Computed values

ordered MnS0.75Te0.25 (Cm) by r²SCAN (remark: not the ground state) => mean bond length between the Mn site and its 4 nearest neighbours 2.527 Å
VMn2O4 (C2/m), same cell size and shape as Zn2VO4 by PBEsol (remark: doubtful) => mean bond length between the Mn site and its 4 nearest neighbours 1.972 Å
ordered MnCd0.5Hg0.5S1.5Se0.5 (Pm) by HSE06 (remark: not the ground state) => mean bond length between the Mn site and its 4 nearest neighbours 2.485 Å
AgMnAlTe3 (Cm) by HSE06 (remark: not the ground state) => mean bond length between the Mn site and its 4 nearest neighbours 2.758 Å